First-principles data

compound & case & functional & remark & transition level above valence band of In0.5Ga0.5As (+2/0) [eV] \\
\hline
V_As–Cl complex near the interface of Al$_{2}$O$_{3}$ with As-terminated In$_{0.5}$Ga$_{0.5}$As(001) & depth 1.1 Å in the In$_{0.5}$Ga$_{0.5}$As, upper As-terminated (001) face against Al$_{2}$O$_{3}$, interface 1 & TASK & one site in one model; includes a wider rearrangement of the stack; its depth differs with its charge; the same calculation in HSE06 missed its lab check & 0.56 \\